Computed values

wurtzite ZnO in P63mc, C on O's site, charge 0, spin 1, about C1 symmetry, nucleus: Zn with 3 O at 1.96 to 2.00 Å and 1 C at 2.01 Å, 2.01 Å from the atom with the most spin by r²SCAN on HSE06 geometries (remark: the isotropic part lacks core polarization) → isotropic part of the zinc-67 hyperfine coupling 12.9 MHz, b(⁶⁷Zn) (hyperfine convention A∥ = a + 2b) 4.81 MHz